Computed values

We ran r²SCAN + spin-orbit coupling on Ni3Pd3Pt (R-3) and found that its magnetic anisotropy energy density is 1.56 MJ/m³, its magnetocrystalline anisotropy energy is 0.30 meV per magnetic atom, its magnetocrystalline anisotropy field μ₀H_A is 7.9 T, its magnetic hardness parameter κ is 2.81 and its upper bound on (BH)_max is 50 kJ/m³.

We ran r²SCAN + spin-orbit coupling on Sc2FeIr9 (P4/mmm) and found that its magnetic anisotropy energy density is 2.10 MJ/m³ and its magnetocrystalline anisotropy energy is 2.3 meV per magnetic atom.